Computed values

Crystal	Case	Functional	Remark	log10(net TOF / s⁻¹) at 150 °C, without competing reactions	log10(net TOF / s⁻¹) at 250 °C, without competing reactions	log10(net TOF / s⁻¹) at 350 °C, without competing reactions
amorphous SiO₂ film surface with an areal OH density of 4.1/nm²	reaction O-[C3H9Si]* + Hf(NO3)4 → O-Hf(NO3)3* + [C3H9Si]NO3 at a full inhibitor layer of (dimethylamino)trimethylsilane (bound by SiMe3(NMe2) + H* → SiC3H9* + C2H7N; 2.8 per nm²), less one molecule per cell,, supercell area 1.45 nm², p_gas = 10 Pa	transition-state theory on r²SCAN+rVV10	not checked against measurements; one patch of a glass that a learned potential made; the slab has a lower form; with estimated vibrations	-15.6	-13.2	-11.6